Computed values

## NiPS3 (C2/m, monoclinic), uniaxial strain ε = +3.6% along [010]
DFT (LDA) results
remark: not the ground state
magnetization M: 0.00 μ_B/atom

## Sc2FeNiO6 (scandium iron nickel oxide) (P21/c, monoclinic)
DFT-r2SCAN results
magnetization M: 0.00 μ_B/atom